Simulation summary

| Formula | Symmetry | Case | Theory | Remark | ¹⁷O quadrupolar coupling constant C_Q [MHz] | Integrated spin magnetization in the atom's Voronoi volume [electrons] |
|---|---|---|---|---|---|---|
| monoclinic HfO2 | - | defect pair of a Nb dopant on a Hf site and an Al dopant on a Hf site (Nb_Hf–Al_Hf), charge +1, spin 1/2, about C1 symmetry, nucleus: O with 1 Al at 2.07 Å and 2 Hf at 2.28 to 2.32 Å, with the most spin | r2SCAN on HSE06 geometries | a lower, rearranged state exists | -12.4 | 0.775 |
| hafnium zirconium oxide (HfZrO4) | Pc | defect pair of an Al dopant on a Hf site and an Al dopant on a Hf site (Al_Hf–Al_Hf), polar orthorhombic phase, Hf and Zr in alternate (001) planes, charge -1, spin 1/2, about C1 symmetry, nucleus: O with 1 Al at 2.03 Å, 1 Hf at 2.05 Å, 1 Zr at 2.18 Å and 1 O at 2.24 Å, 2.24 Å from the atom with the most spin | r2SCAN on HSE06 geometries | this charge is never the stable one | -2.91 | 0.252 |
| alpha-Al2O3 | R-3c | Rh on Al's site, charge -1, spin 1/2, about C1 symmetry, nucleus: O with 3 Al at 1.77 to 1.89 Å and 1 Rh at 2.16 Å, 2.16 Å from the atom with the most spin | r2SCAN on HSE06 geometries | - | 2.07 | 0.087 |
| MgO | Fm-3m | Li on Mg's site next to Sc on Mg's site, charge +1, spin 1/2, about Cs symmetry, nucleus: O with 6 Mg at 2.08 to 2.14 Å, 2.93 Å from the atom with the most spin, mean of 2 alike | r2SCAN on HSE06 geometries | HSE06, which gave the structure, may spread the hole too far | -0.88 | 0.046 |
| monoclinic ZrO2 | P21/c | N on O's site next to Y on Zr's site, charge +3, spin 1/2, on the O site with 3 Zr at a mean 2.09 Å, about C1 symmetry, nucleus: O with 4 Zr at 2.13 to 2.27 Å, 2.56 Å from the atom with the most spin | r2SCAN on HSE06 geometries | - | -1.08 | 0.020 |